DFT results

Compound & Symmetry & Case & observed & Method & Result \\
\hline
hexagonal Xe & P63/mmc & 3 GPa & Xe (fcc, Fm-3m) at ambient pressure: exciton binding energy = 1.02 eV (Wannier series Rydberg, fitted for n >= 2); Xe (solid, Fm-3m) at ambient pressure: refractive index = 1.485 (at 589 nm, 80 K) & HSE06+BSE & binding energy of the lowest Q = 0 exciton 0.650 eV; spectral position of the lowest-energy bright exciton 6.961 eV; index of refraction at 589 nm (excitons included) 1.837 \\
tetragonal CaNb2O8Zr & I-4m2 & [110]–[001] shear strain: +4.5% & - & HSE06+BSE & binding energy of the lowest Q = 0 exciton 0.482 eV; spectral reflectance at 589 nm 13.37 %; index of refraction n for 589 nm light 2.152 \\
monoclinic benzene (C6H6) & P21/c & +3% biaxial strain in the (001) plane, other dimensions held & - & HSE06+BSE & binding energy of the lowest Q = 0 exciton 2.382 eV; index of refraction at 589 nm (excitons included) 1.844 \\
rhombohedral Ca6N6OW2 & R-3 & - & - & HSE06+BSE & binding energy of the lowest Q = 0 exciton 0.444 eV; spectral position of the lowest-energy bright exciton 2.095 eV \\
monoclinic C8H2F4S4 & C2/m & 4.5 GPa & - & HSE06+BSE & binding energy of the lowest Q = 0 exciton 1.819 eV \\
orthorhombic CaF4Mg & Cmcm & - & - & HSE06+BSE & binding energy of the lowest Q = 0 exciton 1.648 eV; spectral position of the lowest-energy bright exciton 6.543 eV; index of refraction at 589 nm (excitons included) 1.452 \\
tetragonal O4WZn & I41/a & - & O4WZn (P2/c): refractive index = 2.19 (single crystal, at 633 nm) & HSE06+BSE & binding energy of the lowest Q = 0 exciton 0.489 eV; index of refraction at 589 nm (excitons included) 2.298 \\
tetragonal CaTiO3 & I4/mcm & +1.5% uniaxial strain along [110] & unstrained CaTiO3 (perovskite, orthorhombic, Pnma): refractive index = 2.3 (single crystal, at 589 nm, mean refractive index) & G0W0+BSE & binding energy of the lowest Q = 0 exciton 0.487 eV; index of refraction at 589 nm (excitons included) 2.357 \\
tetragonal Br4Ge & I-42m & 3 GPa & - & HSE06+BSE & binding energy of the lowest Q = 0 exciton 1.202 eV; spectral position of the lowest-energy bright exciton 3.270 eV; index of refraction at 589 nm (excitons included) 2.145 \\
tetragonal C2CdN2 & P42/mnm & - & - & HSE06+BSE & binding energy of the lowest Q = 0 exciton 1.153 eV; index of refraction at 589 nm (excitons included) 1.721 \\
monoclinic BaO8P2Si & C2/m & - & - & HSE06+BSE & binding energy of the lowest Q = 0 exciton 0.908 eV; index of refraction at 589 nm (excitons included) 1.680 \\
trigonal F6LiNaZr & P312 & - & - & HSE06+BSE & binding energy of the lowest Q = 0 exciton 3.517 eV; spectral position of the lowest-energy bright exciton 6.303 eV; index of refraction at 589 nm (excitons included) 1.562 \\
rhombohedral InO6ScY2 & R-3 & - & - & G0W0+BSE & binding energy of the lowest Q = 0 exciton 0.573 eV; spectral position of the lowest-energy bright exciton 5.850 eV; strong optical absorption onset E_onset at 10 μm⁻¹ 5.694 eV; spectral reflectance at 589 nm 11.49 %; index of refraction n for 589 nm light 2.026 \\
tetragonal Ca3O7Sn2 & I4/mmm & in the Ca3V2O7 lattice & - & G0W0+BSE & binding energy of the lowest Q = 0 exciton 0.752 eV; spectral position of the lowest-energy bright exciton 6.635 eV; index of refraction at 589 nm (excitons included) 1.851 \\
orthorhombic BrH3Pb & Cmc21 & - & - & HSE06+BSE & binding energy of the lowest Q = 0 exciton 0.541 eV; spectral position of the lowest-energy bright exciton 3.867 eV; index of refraction at 589 nm (excitons included) 2.156 \\
trigonal As2CaO8Ti & P-3 & - & - & HSE06+BSE & binding energy of the lowest Q = 0 exciton 0.805 eV; spectral reflectance at 589 nm 12.77 %; index of refraction n for 589 nm light 2.112 \\